Computed values

Formula & Symmetry & System & Method & Remark & Result \\
\hline
HfZrS2Se2 & - & sheet, +2% biaxial strain in its plane & optB88-vdW & doubtful & valence band maximum below the vacuum level 6.28 eV \\
K2NaAlF6 & Fm-3m & +2% biaxial strain in the (111) plane, other dimensions held & GGA-PBE & - & strain energy 3.495 meV atom⁻¹; half-trace of the in-plane stress tensor (compression negative) 1.835 GPa \\
GdPd2P2 & #139 & lattice fixed to that of CaPd2P2 & WC & - & DOS within ~0.2 eV of E_F 0.368 states/eV per atom; degree of spin polarisation around E_F -17.45 %; largest single-site spin moment (m_max) 6.880 μ_B \\
Ti2CS2 & #139 & lattice fixed to that of Hf2CS2 & DFT-LDA & doubtful & DOS within ~0.2 eV of E_F 0.425 states/eV per atom \\